First-principles data

| crystal | symmetry | system | functional | result |
|---|---|---|---|---|
| 1T-TiSe$_{2}$ | P$\bar{3}$m1 | Mg at the Ti position (MgTi), substituted fraction x = 1/9 | HSE06+D3(BJ) | energy of substitution 2.32 eV |
| (110)-oriented orthorhombic LiSb$_{3}$O$_{4}$Cl$_{2}$ surface | Amm2 | t$_{film}$ = 3.7 Å | DFT (PBEsol) | theoretical bandgap 2.81 eV |
| PdTl2Br2Cl4 | I4/mmm | (100) surface, 10.4 Å film | hybrid DFT (HSE06) | surface formation energy 0.07 J/m^2 |
| rhombohedral MnB$_{2}$TiO$_{6}$ | R$\bar{3}$ | neutral vacancy on the Ti sublattice (VTi), 40-atom supercell, referenced to the pure elements | DFT (r2SCAN) | energy of formation 9.75 eV |